Computed values

Calculations on Sr2Au2GeSi in P4mm, No. 99 (on the lattice of Sr2Rh2GeSi) with OFR2 yield a theoretical energy band gap of 0.00 eV.
Calculations on ZrW2S5Se in Cm, No. 8 (at 3 GPa) with GFN1-xTB (tight binding) (remark: doubtful: it relaxed to a cell whose proportions differ from the given one's by over 8%; without LO-TO splitting) yield a maximum zone-center phonon frequency (no LO-TO splitting) of 425 cm-1.
With r2SCAN, we obtain for BaFe2SbAs in I4mm a density of states within about 0.2 eV of the Fermi energy of 0.699 states/eV per atom.
Calculations on MgBi2O6 in C2/m, No. 12 with r2SCAN (remark: doubtful) yield a harmonic average of the effective mass of holes over crystal directions of 2.662 m_e.
Calculations on K2OsO2Br4 in I4/mmm, No. 139 with MS0 yield a mean atomic volume of 27.9 Å^3/atom.
Calculations on ZrTaSi in Imma, No. 74 with PBEsol yield a min. optical phonon freq. at Γ (imag. as negative) of 76.91 cm-1.
With OFR2, we obtain for CaPtP in P-6m2, No. 187 a density of states within about 0.2 eV of the Fermi energy of 0.417 states/eV per atom and an average band velocity magnitude at E_F of 6.574 10⁵ m/s.
With PBEsol, we obtain for TiWCu in P4/nmm, No. 129 (+3.6% biaxial strain in the (110) plane, other dimensions held) a room-temperature resistivity of 17.5 μΩ cm.